Computed values

Calculations on a complex of a substitutional N impurity at the O site and a substitutional Sc impurity at the Hf site in HfO2 (Pca2_1) (charge +1, spin 1/2, on the O site with 3 Hf at a mean 2.10 Å, about C1 symmetry, nucleus: Sc with 6 O at 1.99 to 2.27 Å and 1 N at 2.08 Å, part of the defect, 2.08 Å from the atom with the most spin) with DFT-HSE06 (remark: transition-metal guests' couplings missed their lab check; the electron may be partly the host's own) yield a ⁴⁵Sc HFC principal component A_ii (smallest by absolute value) of -1.52 MHz, a scandium-45 principal hyperfine parameter of second-largest magnitude of -10.7 MHz, a principal ⁴⁵Sc hyperfine coupling constant (largest in magnitude) of -12.6 MHz and a core contribution to the ⁴⁵Sc Fermi contact term of 0.35 MHz.
Calculations on a complex of a substitutional Sc impurity at the Ga site and an interstitial F atom in GaN (charge 0, spin 1/2, about Cs symmetry, nucleus: Sc with 1 F at 1.94 Å and 4 N at 2.04 to 2.46 Å, part of the defect, 3.12 Å from the atom with the most spin) with DFT-HSE06 (remark: transition-metal guests' couplings missed their lab check; this charge is never the stable one) yield a ⁴⁵Sc HFC principal component A_ii (smallest by absolute value) of -6.49 MHz, a scandium-45 principal hyperfine parameter of second-largest magnitude of -8.35 MHz, a principal ⁴⁵Sc hyperfine coupling constant (largest in magnitude) of -8.77 MHz and a core contribution to the ⁴⁵Sc Fermi contact term of 0.30 MHz.
Calculations on a complex of a substitutional Sc impurity at the Si site and a C interstitial in 4H-SiC (4H polytype, charge -2, spin 1/2, on the quasi-cubic site of Si, about Cs symmetry, nucleus: Sc with 5 C at 2.09 to 2.17 Å, part of the defect, 2.09 Å from the atom with the most spin) with DFT-HSE06 (remark: transition-metal guests' couplings missed their lab check) yield a ⁴⁵Sc HFC principal component A_ii (smallest by absolute value) of 22.7 MHz, a scandium-45 principal hyperfine parameter of second-largest magnitude of -26.4 MHz, a principal ⁴⁵Sc hyperfine coupling constant (largest in magnitude) of -45.7 MHz and a core contribution to the ⁴⁵Sc Fermi contact term of -19.6 MHz.
Calculations on a complex of a substitutional Sc impurity at the Al site and a substitutional Ti impurity at the Al site in AlN (charge -1, spin 1, about Cs symmetry, nucleus: Sc with 4 N at 2.05 to 2.09 Å, part of the defect, 2.85 Å from the atom with the most spin) with DFT-HSE06 (remark: transition-metal guests' couplings missed their lab check; the orbital term is left out, and may be large) yield a ⁴⁵Sc HFC principal component A_ii (smallest by absolute value) of 1.61 MHz, a scandium-45 principal hyperfine parameter of second-largest magnitude of -9.96 MHz, a principal ⁴⁵Sc hyperfine coupling constant (largest in magnitude) of -13.6 MHz and a core contribution to the ⁴⁵Sc Fermi contact term of -13.0 MHz.